r²SCAN gives an O atom (bonded to 3 Ga; 3.00 Å from the defect) at an O vacancy holding one H (charge +1; as H on metal; the missing O was bonded to 3 Ga; nearest metals Ga at 1.7 Å, Ga at 1.8 Å, Ga at 2.6 Å, Ga at 3.3 Å and Ga at 3.4 Å) in a-Ga-Zn-O (cation ratio Ga:Zn = 5:1) (remark: such values missed their lab check; a learned potential made the glass; includes a lasting rearrangement of the glass) a C_Q (e²qQ/h) of ¹⁷O of -2.49 MHz and an asymmetry ηQ of the quadrupole coupling tensor of 0.82. LAK on r2SCAN geometries gives an O atom (bonded to 4 In; 2.80 Å from the defect) at an O vacancy holding one H (charge +1; as H on metal; the missing O was bonded to 3 In; nearest metals In at 1.7 Å, In at 2.0 Å, In at 3.3 Å, Zn at 3.5 Å and In at 3.6 Å) in a-In-Zn-O (cation ratio In:Zn = 2:1) (remark: such values missed their lab check; a learned potential made the glass; includes a lasting rearrangement of the glass) a C_Q (e²qQ/h) of ¹⁷O of 2.15 MHz. r²SCAN predicts that an O atom (bonded to 1 Ga and 2 Zn; 3.15 Å from the defect) at an O vacancy holding one H (charge +1; as H on metal; the missing O was bonded to 2 In and 2 Zn; nearest metals Zn at 1.9 Å, Zn at 1.9 Å, In at 2.1 Å, In at 2.5 Å and Zn at 3.7 Å) in amorphous In-Ga-Zn-O (In:Ga:Zn = 3:1:1) (remark: such values missed their lab check; a learned potential made the glass) has a C_Q (e²qQ/h) of ¹⁷O of 5.25 MHz and an asymmetry ηQ of the quadrupole coupling tensor of 0.56. HSE06 on r2SCAN geometries predicts that an O atom (bonded to 3 In; 3.38 Å from the defect) at interstitial H (charge -1; as a hydroxyl; nearest metals In at 2.1 Å, In at 2.4 Å, In at 2.4 Å, In at 2.7 Å and In at 2.8 Å) in a-In-Ga-O (cation ratio In:Ga = 2:1) (remark: such values missed their lab check; a learned potential made the glass; the structure isn't a minimum in HSE06; it may ionize in a larger cell; metals trap two of the electrons, and in HSE06 such forms are almost never as stable as charge +1) has a C_Q (e²qQ/h) of ¹⁷O of 4.75 MHz. LAK on r2SCAN geometries gives an O atom (neighbours Ga at 1.86 Å (which has 5 O), Zn at 1.89 Å (5 O), Zn at 1.90 Å (4 O); 3.94 Å from the defect) at an O vacancy (charge +2; the missing O was bonded to 3 In and 1 Zn; nearest metals Zn at 2.0 Å, In at 2.2 Å, In at 2.6 Å, Zn at 2.8 Å and In at 3.2 Å) in amorphous In-Ga-Zn-O (In:Ga:Zn = 2:1:2) (remark: such values missed their lab check; a learned potential made the glass) a C_Q (e²qQ/h) of ¹⁷O of 4.12 MHz and an asymmetry ηQ of the quadrupole coupling tensor of 0.37. LAK on r2SCAN geometries gives an O atom (bonded to 2 In and 2 Ga; to 2 In and 1 Ga without the defect; 2.48 Å from the defect) at an O vacancy holding one H (charge -1; as H on metal; the missing O was bonded to 3 Ga; nearest metals Ga at 1.9 Å, Ga at 2.1 Å, Ga at 2.4 Å, Ga at 2.7 Å and Ga at 3.4 Å) in a-In-Ga-O (cation ratio In:Ga = 1:2) (remark: such values missed their lab check; a learned potential made the glass; it may ionize in a larger cell; metals trap two of the electrons, and in HSE06 such forms are almost never as stable as charge +1) a C_Q (e²qQ/h) of ¹⁷O of -3.85 MHz. r²SCAN predicts that an O atom (bonded to 1 In, 1 Ga and 2 Zn at 1.87 to 2.37 Å) in amorphous InGaZnO4 (cooled at 3 K/ps) (defect-free, quenched sample 6) (remark: such values missed their lab check; a learned potential made the glass) has a C_Q (e²qQ/h) of ¹⁷O of 2.91 MHz and an asymmetry ηQ of the quadrupole coupling tensor of 0.43. r²SCAN predicts that an O atom (bonded to 2 Ga and 1 Zn; to 2 Ga and 2 Zn without the defect; 3.60 Å from the defect) at interstitial H (charge +1; as a hydroxyl; nearest metals Zn at 2.4 Å, Zn at 2.4 Å, Zn at 2.6 Å, Ga at 2.7 Å and Zn at 2.7 Å) in a-Ga-Zn-O (cation ratio Ga:Zn = 1:1) (remark: such values missed their lab check; a learned potential made the glass; includes a lasting rearrangement of the glass) has a C_Q (e²qQ/h) of ¹⁷O of 4.36 MHz and an asymmetry ηQ of the quadrupole coupling tensor of 0.86. r²SCAN gives an O atom (bonded to 1 In and 2 Ga; 3.31 Å from the defect) (the lower in coupling of 2 such) at interstitial H (charge -1; as a hydroxyl; nearest metals Ga at 2.4 Å, Ga at 2.5 Å, In at 2.6 Å, Ga at 2.8 Å and In at 3.2 Å) in amorphous In-Ga-Zn-O (In:Ga:Zn = 2:3:1) (remark: such values missed their lab check; a learned potential made the glass; the structure isn't a minimum in HSE06; metals trap two of the electrons, and in HSE06 such forms are almost never as stable as charge +1) a C_Q (e²qQ/h) of ¹⁷O of 5.11 MHz and an asymmetry ηQ of the quadrupole coupling tensor of 0.56. r²SCAN gives an O atom (bonded to 3 In and 1 Zn at 1.98 to 2.18 Å) in a-In-Zn-O (cation ratio In:Zn = 1:2) (melt-quench model no. 3, without defects) (remark: such values missed their lab check; a learned potential made the glass) a C_Q (e²qQ/h) of ¹⁷O of -1.85 MHz and an asymmetry ηQ of the quadrupole coupling tensor of 0.57. r²SCAN gives an O atom (bonded to 1 Ga and 2 Zn; 2.91 Å from the defect) at an O vacancy with one H 2.3 Å away (charge -1; as H on metal; the missing O was bonded to 2 Ga and 1 Zn; the metals nearest to the vacant site are Zn at 1.2 Å, Ga at 1.7 Å, Ga at 2.5 Å, Ga at 3.0 Å and Ga at 3.1 Å) in a-Ga-Zn-O (cation ratio Ga:Zn = 2:1) (remark: such values missed their lab check; a learned potential made the glass; metals trap two of the electrons) a C_Q (e²qQ/h) of ¹⁷O of 4.40 MHz and an asymmetry ηQ of the quadrupole coupling tensor of 0.62. HSE06 on r2SCAN geometries gives an O atom (bonded to 1 Ga and 3 Zn at 1.90 to 2.04 Å) in amorphous In-Ga-Zn oxide (In:Ga:Zn = 5:1:6) (defect-free, quenched sample 5) (remark: such values missed their lab check; a learned potential made the glass) a C_Q (e²qQ/h) of ¹⁷O of -2.58 MHz. r²SCAN gives an O atom (bonded to 2 In and 2 Ga; 2.88 Å from the defect) at interstitial H (charge -1; as H on metal; nearest metals Ga at 1.6 Å, In at 2.0 Å, Ga at 2.7 Å, In at 2.7 Å and Ga at 3.3 Å) in a-In-Ga-O (cation ratio In:Ga = 1:1) (remark: such values missed their lab check; a learned potential made the glass; usually not the lowest form at this charge) a C_Q (e²qQ/h) of ¹⁷O of -2.56 MHz and an asymmetry ηQ of the quadrupole coupling tensor of 0.47. LAK on r2SCAN geometries gives an O atom (bonded to 2 In and 2 Zn; 2.95 Å from the defect) at an O vacancy with two H 3.6 and 3.9 Å away (charge +2; as one H on metal and a hydroxyl; the missing O was bonded to 1 In and 3 Zn; the metals nearest to the vacant site are Zn at 1.7 Å, Zn at 2.2 Å, Zn at 2.2 Å, In at 2.5 Å and Zn at 3.0 Å) in amorphous In-Ga-Zn oxide (In:Ga:Zn = 2:1:3) (remark: such values missed their lab check; a learned potential made the glass) a C_Q (e²qQ/h) of ¹⁷O of 4.81 MHz. r²SCAN predicts that an O atom (bonded to 1 Ga and 2 Zn; 3.54 Å from the defect) at interstitial H (charge +1; as a hydroxyl; nearest metals Zn at 2.4 Å, Ga at 2.4 Å, Zn at 2.5 Å, Zn at 2.7 Å and Ga at 2.9 Å) in a-Ga-Zn-O (cation ratio Ga:Zn = 1:2) (remark: such values missed their lab check; a learned potential made the glass) has a C_Q (e²qQ/h) of ¹⁷O of 4.69 MHz and an asymmetry ηQ of the quadrupole coupling tensor of 0.37. LAK on r2SCAN geometries gives an O atom (neighbours In at 2.09 Å (which has 5 O), In at 2.12 Å (5 O), In at 2.24 Å (6 O), In at 2.50 Å (5 O); 2.54 Å from the defect) at interstitial H (charge -1; as H on metal; nearest metals In at 1.8 Å, In at 2.2 Å, In at 2.8 Å, In at 3.0 Å and In at 3.3 Å) in a-In-Zn-O (cation ratio In:Zn = 5:1) (remark: such values missed their lab check; a learned potential made the glass; the structure isn't a minimum in HSE06; usually not the lowest form at this charge; the sign means little, as η is near 1) a C_Q (e²qQ/h) of ¹⁷O of 3.19 MHz and an asymmetry ηQ of the quadrupole coupling tensor of 0.99. r²SCAN gives an O atom (bonded to 1 In and 2 Ga; 3.91 Å from the defect) at interstitial H (charge -1; as H on metal; nearest metals Ga at 1.7 Å, Ga at 1.8 Å, Ga at 2.7 Å, Ga at 2.9 Å and Zn at 3.2 Å) in amorphous In-Ga-Zn-O (In:Ga:Zn = 1:4:1) (remark: such values missed their lab check; a learned potential made the glass; usually not the lowest form at this charge) a C_Q (e²qQ/h) of ¹⁷O of 4.53 MHz and an asymmetry ηQ of the quadrupole coupling tensor of 0.16. LAK on r2SCAN geometries gives an O atom (bonded to 3 In; 3.04 Å from the defect) at an O vacancy holding one H (charge -1; as H on metal; the missing O was bonded to 2 In, 1 Ga and 1 Zn; nearest metals Ga at 2.1 Å, In at 2.1 Å, Zn at 2.5 Å, In at 2.5 Å and In at 3.6 Å) in amorphous In-Ga-Zn-O (In:Ga:Zn = 3:2:1) (remark: such values missed their lab check; a learned potential made the glass; metals trap two of the electrons, and in HSE06 such forms are almost never as stable as charge +1; includes a lasting rearrangement of the glass) a C_Q (e²qQ/h) of ¹⁷O of 3.50 MHz. HSE06 on r2SCAN geometries gives an O atom (bonded to 2 In and 1 Ga; 3.95 Å from the defect) at an O vacancy (charge 0; the missing O was bonded to 3 In; nearest metals In at 1.6 Å, In at 1.8 Å, In at 2.3 Å, Ga at 3.6 Å and In at 3.8 Å) in a-In-Ga-O (cation ratio In:Ga = 3:1) (remark: such values missed their lab check; a learned potential made the glass) a C_Q (e²qQ/h) of ¹⁷O of 5.93 MHz.